First-principles data

We ran r2SCAN on HSE06 geometries on S at the O position next to Sn at the Hf position in monoclinic hafnium oxide [P21/c, no. 14] (charge +1, spin 1/2, on the O site with 3 Hf at a mean 2.08 Å, about C1 symmetry, nucleus: Hf with 6 O at 2.03 to 2.23 Å and 1 S at 2.82 Å, 2.82 Å from the atom with the most spin) (remark: this charge is never the stable one) and found that its Voronoi spin population of the atom is 0.031 electrons.